Calculated properties

A P<sub>S</sub> center in GeS<sub>2</sub> (germanium disulfide) [#122] was studied in r²SCAN with HSE06 band edges, where its number of unpaired electrons in the +3 charge state equals 0.00, its number of unpaired electrons in the +1 charge state equals 0.00, its number of unpaired electrons in the 0 charge state equals 1 and its number of unpaired electrons in the -1 charge state equals 0.00.
A Co<sub>Zr</sub> center in O1 Te1 Zr1 [#129] was studied in r²SCAN+rVV10 with HSE06 band edges, where its number of unpaired electrons in the 0 charge state equals 3, its number of unpaired electrons in the -1 charge state equals 4, its number of unpaired electrons in the -2 charge state equals 3 and its number of unpaired electrons in the -3 charge state equals 2.
Within r²SCAN with HSE06 band edges, a F<sub>O</sub> center in cubic dysprosium oxide (remark: further charges may be stable) is found to have a number of unpaired electrons in the +1 charge state of 0.00 and a number of unpaired electrons in the 0 charge state of 1.
A Ce<sub>Ca</sub> center in titanite-type CaAlSiO<sub>4</sub>F was studied in r²SCAN with HSE06 band edges, where its number of unpaired electrons in the +2 charge state equals 0.00, its number of unpaired electrons in the +1 charge state equals 1, its number of unpaired electrons in the 0 charge state equals 2, its number of unpaired electrons in the -1 charge state equals 1, its number of unpaired electrons in the -2 charge state equals 2 and its number of unpaired electrons in the -3 charge state equals 1.
A C<sub>N</sub> center in Al1 In1 N2 [#26] (2a position with (x, y, z) = (0, 0.19, 0.59)) was studied in r²SCAN with HSE06 band edges, where its number of unpaired electrons in the 0 charge state equals 1 and its number of unpaired electrons in the -1 charge state equals 0.00.
Zn on Sc's site in B-type Sc2O3 [C2/m] (site 4i at 0.47 0 0.18) was studied in r²SCAN with HSE06 band edges (remark: further charges may be stable), where its number of unpaired electrons in the +1 charge state equals 2, its number of unpaired electrons in the 0 charge state equals 1 and its number of unpaired electrons in the -1 charge state equals 0.00.
N on Si's site in Ho2Si4CN6 [P21/c] (site 4e at 0.5 0.52 0.25) was studied in r²SCAN with HSE06 band edges (remark: further charges may be stable), where its number of unpaired electrons in the +1 charge state equals 0.00, its number of unpaired electrons in the 0 charge state equals 1 and its number of unpaired electrons in the -1 charge state equals 0.00.
Within r²SCAN with HSE06 band edges, a Be<sub>B</sub> center in Mg<sub>3</sub>BN<sub>3</sub> (magnesium boron nitride) [#194] (remark: further charges may be stable) is found to have a number of unpaired electrons in the 0 charge state of 1 and a number of unpaired electrons in the -1 charge state of 0.00.
Within r²SCAN with HSE06 band edges, P on Si's site in HP2-SiS2 [P21/c] (site 4e at 0.2 0.13 0.66) is found to have a number of unpaired electrons in the +1 charge state of 0.00, a number of unpaired electrons in the 0 charge state of 1 and a number of unpaired electrons in the -1 charge state of 0.00.
Within r²SCAN with HSE06 band edges, a La<sub>Si</sub> center in 4H-silicon carbide (2a position with (x, y, z) = (0, 0, 0)) is found to have a number of unpaired electrons in the +2 charge state of 3, a number of unpaired electrons in the 0 charge state of 1 and a number of unpaired electrons in the -1 charge state of 0.00.
Within r²SCAN with HSE06 band edges, an O<sub>i</sub> center in Ag1 Na3 O2 [#72] (remark: further charges may be stable) is found to have a number of unpaired electrons in the 0 charge state of 0.00 and a number of unpaired electrons in the -1 charge state of 1.
Within r²SCAN with HSE06 band edges, a P<sub>i</sub> center in Ga2 P4 Sr3 [#15] is found to have a number of unpaired electrons in the +1 charge state of 0.00, a number of unpaired electrons in the 0 charge state of 1 and a number of unpaired electrons in the -1 charge state of 0.00.
A V<sub>Ir</sub> center in Ir1 Sb2 [#14] was studied in r²SCAN with HSE06 band edges, where its number of unpaired electrons in the +1 charge state equals 0.00, its number of unpaired electrons in the 0 charge state equals 1 and its number of unpaired electrons in the -1 charge state equals 2.
A Va<sub>O</sub> center in tetragonal scheelite bismuth vanadate was studied in r²SCAN with HSE06 band edges (remark: further charges may be stable), where its number of unpaired electrons in the +2 charge state equals 0.00 and its number of unpaired electrons in the +1 charge state equals 1.
Within r²SCAN with HSE06 band edges, an O<sub>i</sub> center in orthorhombic yttrium tungstate is found to have a number of unpaired electrons in the +1 charge state of 1, a number of unpaired electrons in the 0 charge state of 0.00, a number of unpaired electrons in the -1 charge state of 1 and a number of unpaired electrons in the -2 charge state of 0.00.
An Al<sub>i</sub> center in beta-silicon nitride was studied in r²SCAN with HSE06 band edges (remark: further charges may be stable), where its number of unpaired electrons in the +3 charge state equals 0.00, its number of unpaired electrons in the +2 charge state equals 1, its number of unpaired electrons in the +1 charge state equals 0.00, its number of unpaired electrons in the 0 charge state equals 1, its number of unpaired electrons in the -2 charge state equals 1 and its number of unpaired electrons in the -3 charge state equals 0.00.